Calculated properties

Compound	Space group	Theory	ΔHf [eV per atom]	observed
tetragonal Zr2Si (dizirconium silicide)	#140	r²SCAN	-0.83	formation enthalpy = -50 kcal/mol, or -0.723 eV/atom (CuAl2 type, 298 K)
monoclinic Pd5Te	#12	r2SCAN+rVV10	-0.21	-
orthorhombic SnLi2TeO6	#34	HSEsol	-1.69	-
tetragonal Cd4Te2SeS	#82	r2SCAN+rVV10	-0.62	-
monoclinic GaY4Te3	#13	r2SCAN+rVV10	-1.43	-
cubic RhSbTe	#198	r2SCAN+D4	-0.57	-
orthorhombic GaZnBa3	#38	rev-vdW-DF2	-0.24	-
silver subfluoride (Ag2F)	P-3m1	r²SCAN	-0.85	formation enthalpy = -211 kJ/mol, or -0.729 eV/atom (298.15 K)
anti-CdI2-type ditantalum carbide	-	r2SCAN+D4	-0.70	formation enthalpy = -48.5 kcal/mol (298 K)
hexagonal SnRuGd	#189	r²SCAN	-0.52	-
orthorhombic ZrSb	#63	r²SCAN	-0.81	-
tetragonal Bi2MgLa	#129	r2SCAN+rVV10	-0.75	-